DFT results

We ran r2SCAN on an In atom (bonded to 5 O; to 4 O without the defect; 3.43 Å from the defect) at an O vacancy (charge +2; the missing O was bonded to 3 In and 1 Zn; nearest metals In at 2.4 Å, In at 2.6 Å, Zn at 2.8 Å, In at 3.2 Å and Zn at 3.3 Å) in amorphous InGaZnO4 of low density (5.24 g/cm³) (remark: such values missed their lab check, which had only other elements; a learned potential made the glass; includes a lasting rearrangement of the glass; the sign means little, as η is near 1) and found that its indium-115 quadrupolar coupling C_Q is 231 MHz and its EFG asymmetry parameter η is 0.93. When an In atom (neighbours O at 2.10, 2.11, 2.13, 2.14 and 2.28 Å; nearest metal Zn at 3.10 Å; 3.76 Å from the defect) at interstitial H (charge +1; as a hydroxyl; nearest metals Ga at 2.3 Å, Ga at 2.5 Å, Ga at 2.6 Å, In at 2.7 Å and In at 3.5 Å) in amorphous In-Ga-Zn oxide (In:Ga:Zn = 2:2:1) is calculated with r2SCAN (remark: such values missed their lab check, which had only other elements; a learned potential made the glass; includes a lasting rearrangement of the glass; the sign means little, as η is near 1), the indium-115 quadrupolar coupling C_Q is -164 MHz and the EFG asymmetry parameter η is 0.96. When an In atom (bonded to 5 O and 1 H; to 6 O without the defect; 2.06 Å from the defect) at an O vacancy holding one H (charge +1; as H on metal; the missing O was bonded to 4 In; nearest metals In at 1.9 Å, In at 2.2 Å, In at 2.3 Å, In at 2.5 Å and In at 3.7 Å) in In₂O₃ in the amorphous phase is calculated with LAK on r2SCAN geometries (remark: such values missed their lab check, which had only other elements; a learned potential made the glass), the indium-115 quadrupolar coupling C_Q is 340 MHz. When an In atom (bonded to 6 O; 2.58 Å from the defect) at interstitial H (charge -1; as a hydroxyl; nearest metals Zn at 2.4 Å, Zn at 2.5 Å, In at 2.6 Å, In at 2.6 Å and In at 2.8 Å) in amorphous In-Zn oxide (In:Zn = 1:2) is calculated with HSE06 on r2SCAN geometries (remark: such values missed their lab check, which had only other elements; a learned potential made the glass; it may ionize in a larger cell; metals trap two of the electrons, and in HSE06 such forms are almost never as stable as charge +1; includes a lasting rearrangement of the glass), the indium-115 quadrupolar coupling C_Q is -137 MHz. We ran LAK on r2SCAN geometries on an In atom (bonded to 5 O; 3.27 Å from the defect) at an O vacancy holding one H (charge +1; as H on metal; the missing O was bonded to 3 In; nearest metals In at 2.1 Å, In at 2.1 Å, In at 2.6 Å, In at 3.3 Å and Zn at 3.5 Å) in amorphous mixed oxide of indium, gallium and zinc in the atomic proportions 2:1:2 (remark: such values missed their lab check, which had only other elements; a learned potential made the glass) and found that its indium-115 quadrupolar coupling C_Q is 173 MHz. When an In atom (bonded to 5 O at 2.06 to 2.29 Å) in amorphous In-Ga oxide (In:Ga = 1:1) (defect-free, quenched sample 4) is calculated with LAK on r2SCAN geometries (remark: such values missed their lab check, which had only other elements; a learned potential made the glass), the indium-115 quadrupolar coupling C_Q is -242 MHz. When an In atom (bonded to 5 O; 3.39 Å from the defect) at interstitial H (charge +1; as a hydroxyl; nearest metals Ga at 2.4 Å, Zn at 2.5 Å, In at 2.5 Å, Zn at 2.7 Å and In at 2.7 Å) in amorphous In-Ga-Zn oxide (In:Ga:Zn = 4:2:3) is calculated with LAK on r2SCAN geometries (remark: such values missed their lab check, which had only other elements; a learned potential made the glass), the indium-115 quadrupolar coupling C_Q is 203 MHz. We ran LAK on r2SCAN geometries on an In atom (bonded to 6 O; 3.87 Å from the defect) at interstitial H (charge -1; as a hydroxyl; nearest metals Zn at 2.4 Å, Zn at 2.4 Å, In at 2.7 Å, In at 2.7 Å and Ga at 2.7 Å) in amorphous In-Ga-Zn oxide (In:Ga:Zn = 5:1:3) (remark: such values missed their lab check, which had only other elements; a learned potential made the glass; it may ionize in a larger cell; metals trap two of the electrons, and in HSE06 such forms are almost never as stable as charge +1; the sign means little, as η is near 1) and found that its indium-115 quadrupolar coupling C_Q is -94 MHz. When an In atom (bonded to 6 O at 2.07 to 2.50 Å) in amorphous In-Ga-Zn oxide (In:Ga:Zn = 4:1:1) (defect-free, quenched sample 2) is calculated with r2SCAN (remark: such values missed their lab check, which had only other elements; a learned potential made the glass), the indium-115 quadrupolar coupling C_Q is 183 MHz and the EFG asymmetry parameter η is 0.67. We ran r2SCAN on an In atom (bonded to 6 O; 3.73 Å from the defect) at an O vacancy holding one H (charge -1; as H on metal; the missing O was bonded to 2 In and 2 Ga; nearest metals Ga at 2.0 Å, In at 2.2 Å, In at 2.4 Å, Ga at 2.5 Å and Ga at 3.3 Å) in a-In-Ga-O (cation ratio In:Ga = 3:1) (remark: such values missed their lab check, which had only other elements; a learned potential made the glass; it may ionize in a larger cell; metals trap two of the electrons, and in HSE06 such forms are almost never as stable as charge +1; includes a lasting rearrangement of the glass) and found that its indium-115 quadrupolar coupling C_Q is -99 MHz and its EFG asymmetry parameter η is 0.18.